Within rev-vdW-DF2//r2SCAN+rVV10, the etch step (*Si)SiF3 + Br(g) → *Si• + SiBrF3(g) (Br• breaking the last Si-Si back bond; once the site has reacted with 2 F2) on Si(100)-(2×1) surface with every surface dimer terminated by one F per atom (1.18 nm² cell) (remark: r2SCAN+rVV10 missed its lab check on barriers; a barrierless path may exist; its electronic state is in doubt; semilocal DFT tends to lower or remove radicals' barriers) is found to have a reverse barrier (from the adsorbed products) of 2.16 eV and an overall barrier (largest rise from any state to a later one, desorption included) of 0.39 eV.
Within HSE06-D3(BJ)//r2SCAN+rVV10, the reaction Ge-O-H* + ZnEt2 → Ge-O-ZnEt* + C2H6 (next cycle's ligand exchange; following O-H* + GeCl4 → O-GeCl3* + HCl and then O-GeCl3* + H2O → O-GeCl2(OH)* + HCl and then O-GeCl2(OH)* + H2O → O-GeCl(OH)2* + HCl and then O-GeCl(OH)2* + H2O → O-Ge(OH)3* + HCl; the grafted Ge is bonded to one O of the surface) on α-cristobalite SiO2(101) with a single-silanol density of 4.9 nm⁻² (1.63 nm² cell) (remark: r2SCAN+rVV10 missed its lab check on barriers; other bonds change too) is found to have a reverse barrier (from the adsorbed products) of 1.92 eV.